Computed values

Calculations on the (100) surface of SnSi4C3Ge2 [I-4m2] (5.2 Å film) with DFT (PBEsol) yield an average nearest-neighbour interatomic distance of 1.982 Å, a distance between the top and bottom atomic planes of the slab of 4.710 Å and a smallest interatomic separation of 1.398 Å. Calculations on the (1 1 0) surface of chalcopyrite GaAgS2 (8.0-Å-thick slab) with DFT (r2SCAN) yield an average nearest-neighbour interatomic distance of 2.297 Å, a distance between the top and bottom atomic planes of the slab of 7.163 Å and a smallest interatomic separation of 2.162 Å. With DFT (PBEsol), we obtain for the (111) surface of CoCu3 [Pm-3m] (4.1 Å film) an average nearest-neighbour interatomic distance of 2.417 Å, a distance between the top and bottom atomic planes of the slab of 2.115 Å and a smallest interatomic separation of 2.417 Å. With DFT (PBEsol), we obtain for the (11-20) surface of NbGeCSi [P3m1] (7.3-Å-thick slab) an average nearest-neighbour interatomic distance of 2.099 Å, a distance between the top and bottom atomic planes of the slab of 7.112 Å and a smallest interatomic separation of 1.926 Å. Calculations on a (11-20) thin film of NbN (approximately 7 Å thick, with Ta on the outermost Nb sites) with DFT (PBEsol) yield an average nearest-neighbour interatomic distance of 2.124 Å, a z_max − z_min of the atomic positions of 5.669 Å and a distance from a substituent to the closest unsubstituted atom of the slab of 2.031 Å. With DFT (PBE), we obtain for the (11-20) surface of MoW2Nb3 [P3m1] (4.6-Å-thick slab) an average nearest-neighbour interatomic distance of 2.608 Å, a distance between the top and bottom atomic planes of the slab of 2.343 Å and a smallest interatomic separation of 2.550 Å. With DFT (PBEsol), we obtain for the (1 0 0) surface of tetragonal Fe2BaAs2 (9.8-Å-thick slab) (remark: doubtful) an average nearest-neighbour interatomic distance of 2.472 Å, a distance between the top and bottom atomic planes of the slab of 8.015 Å and a smallest interatomic separation of 2.218 Å. Calculations on the (1 1 1) surface of antifluorite PtK2Cl6 [Fm-3m] (17.3-Å-thick slab) with DFT (PBE) yield an average nearest-neighbour interatomic distance of 2.589 Å, a distance between the top and bottom atomic planes of the slab of 14.28 Å and a smallest interatomic separation of 2.343 Å. Calculations on the (100) surface of Rb3PtO2 [P42/mnm] (13.0 Å film) with DFT (PBE) yield an average nearest-neighbour interatomic distance of 2.331 Å, a distance between the top and bottom atomic planes of the slab of 11.16 Å and a smallest interatomic separation of 1.904 Å. With DFT (PBEsol), we obtain for the (0 1 0) surface of Ti2CN [Pmmn] (4.2-Å-thick slab) an average nearest-neighbour interatomic distance of 2.060 Å, a distance between the top and bottom atomic planes of the slab of 2.219 Å and a smallest interatomic separation of 2.027 Å. Calculations on the (0 1 0) surface of NiCoSi2 [Pmc21] (17.2-Å-thick slab) with DFT (PBEsol) yield an average nearest-neighbour interatomic distance of 2.240 Å, a distance between the top and bottom atomic planes of the slab of 16.25 Å and a smallest interatomic separation of 2.189 Å. Calculations on the (1 0 0) surface of Ga3Co [P42/mnm] (15.7-Å-thick slab) with DFT (PBE) yield an average nearest-neighbour interatomic distance of 2.377 Å, a distance between the top and bottom atomic planes of the slab of 14.65 Å and a smallest interatomic separation of 2.309 Å.